Computed values

Ag4Cl2IBr [I-4]
functional: PET-OMAD-S (machine-learned potential)
bulk modulus: 36 GPa

Zr4Co4AlGa [C2/m]
functional: PET-OMat-S (machine-learned potential)
bulk modulus: 141 GPa